Simulation summary

With r2SCAN on r2SCAN+rVV10 geometries, we obtain for a vacuum-separated HfO2 (010) slab containing 6 cation planes and constructed from the non-centrosymmetric orthorhombic structure (space group Pca2_1) (polar axis c, with 4 H2O taken up on each face per 26 Å² cell) (remark: the same calculation in r2SCAN+rVV10 missed its lab check; the bare film is only metastable) a binding energy per adsorbed H2O relative to the pristine film (negative for favorable binding) of -1.243 eV.
With one-shot HSE06 on r2SCAN+rVV10 orbitals and geometries, we obtain for an unsupported (110) nanosheet comprising 6 cationic layers of t-ZrO2 (P42/nmc) (indexed on a 3.6 × 3.6 × 5.2 Å cell, with 2 HF taken up on each face per 26 Å² cell) (remark: not checked against measurements; the bare film is only metastable; it may have no barrier to the lower form; only metastable) a binding energy per adsorbed HF relative to the pristine film (negative for favorable binding) of -2.231 eV.
With PBEsol on r2SCAN+rVV10 geometries, we obtain for a vacuum-separated Hf0.5Zr0.5O2 (101) slab containing 4 cation planes and constructed from the non-centrosymmetric orthorhombic structure (space group Pca2_1) (polar axis c, Hf and Zr in alternate planes, 1×2 cell, with 1 × (O²⁻ added on the positive face and O²⁻ taken off on the negative face) per 74 Å² cell) (remark: not checked against measurements; the bare film is only metastable; it may have no barrier to the lower form; only metastable) a total-energy difference from the pristine slab per charge pair introduced at the surfaces (negative = stabilizing) of -0.406 eV.